wurtzite GaN [P63mc], Al on Ga's site next to Ca on Ga's site, charge +1, spin 1, about C1 symmetry, nucleus: Ga with 4 N at 1.91 to 1.98 Å, 4.07 Å from the atom with the most spin by DD-PBE0 on HSE06 geometries => e²qQ/h for ⁶⁹Ga 23.3 MHz, ∫(ρ↑ − ρ↓) dV over the atom's Voronoi cell -0.004 electrons
Ru(0001), with a quarter layer of O in hcp hollows (2×2), band of the skeletal bend at C bonded to two C and three Ru (one mode per cell) at the reacting site after the step RuCp2 → C10H9Ru* + H* (RuCp2 dissociates at a C-H bond of a ring), 1.0 nm² cell by DFT (PBEsol) (remark: not checked against measurements; the product may have lower forms) => infrared intensity I⊥ (per cell, field perpendicular to the surface plane) 0.0 km/mol
hydroxylated hexagonal La2O3(0001) surface with 10.0 OH/nm², reaction O-Hf(C5H5)(NMe2)2* + H2O → O-Hf(C5H5)(NMe2)(OH)* + HNMe2 (co-reactant's ligand exchange; following O-H* + HfCp(NMe2)3 → O-Hf(C5H5)(NMe2)2* + HNMe2; the grafted Hf is bonded to one O and one OH of the surface), 1.20 nm² simulation cell by ωB97M-V//r²SCAN+rVV10 (remark: r2SCAN+rVV10 missed its lab check on barriers; the barrier may be largely the molecule's release from another site) => highest minimum-to-saddle barrier 0.25 eV, energy of the transition state above the separated reactants -0.53 eV
homogeneous gas-phase protolytic reaction between SiHCl3 and CH3SH producing SiHCl2SCH3 and HCl by PW6B95-D3(BJ)//ωB97X-D3(BJ) (remark: the same calculation in ωB97M-V missed its lab check on activation energies) => ΔH‡(298 K) relative to separated reactants on the singlet surface 105.5 kJ/mol